Task: estimate the r2SCAN+D3(BJ) result for NbPt3S3Se5 (P3m1).
Answer: near-Fermi-level density of states (DOS, window half-width ≈ 0.4 eV) 0.293 states/eV per atom, VRH shear modulus G 29.20 GPa, Hill Young's modulus EH 72.12 GPa, elastic stiffness constant C11 165.3 GPa, elastic stiffness constant C12 48.67 GPa and elastic stiffness constant C13 23.59 GPa

Q: What does PBEsol give for MnFe8Pt2Pd (#38) (strained +4.5% in shear between [001] and [010]) (remark: not the ground state; doubtful: the cells may differ in a second way, such as a distortion that only some of them made, so their differences needn't come from the stated change)?
A: The near-Fermi-level density of states (DOS, window half-width ≈ 0.4 eV) is 1.206 states/eV per atom.